Calculated properties

α-cristobalite SiO2(101) with 4.9 single silanols per nm², C atom (bonded to 3 H and C; one of 2 alike) of intact adsorbed InMe2(OiPr), coverage 0.61 per nm² | HSE06 ΔSCF on r2SCAN+rVV10 geometries (remark: not checked against measurements; at best metastable, as a reacted form is lower) | core-level C 1s binding-energy shift (relative to C bonded to 3 H and C in gaseous InMe2(OiPr), a mean over 2 such atoms): 0.15 eV